DFT results

Within r2SCAN, Co2Ni in No. 71 is found to have a calculated band gap of 0.00 eV.

ordered LiIn0.5Ga0.5Te2 in No. 6 was studied in HSEsol, where its calculated band gap equals 1.58 eV.

Within HSE06, CsZnSb in No. 187 is found to have a calculated band gap of 1.20 eV.

Within PBEsol, Lu3AlO6 in R-3 is found to have a calculated band gap of 4.27 eV.

Within r2SCAN, Na3FeO3 in P-1 is found to have a calculated band gap of 2.23 eV.

Ca2AuSb in Fm-3m was studied in r2SCAN, where its calculated band gap equals 0.51 eV.

BiO2 in No. 88 was studied in HSE06, where its calculated band gap equals 2.01 eV. As measured, BiO2 (monoclinic, C2/c) has an optical gap of 2.0 eV (powder, UV-Vis diffuse reflectance).

BaCa2F6 in No. 164 was studied in HSE06, where its calculated band gap equals 8.78 eV.

Within HSE06, TlAg3Se2 in P-3m1 is found to have a calculated band gap of 2.04 eV.

Within r2SCAN+U, CuCo4O5 in No. 12 is found to have a calculated band gap of 0.91 eV.

Within PBE, Mn9Co8B2 in No. 65 is found to have a calculated band gap of 0.00 eV.

Within HSEsol, BiAuSe2 in No. 164 is found to have a calculated band gap of 0.28 eV.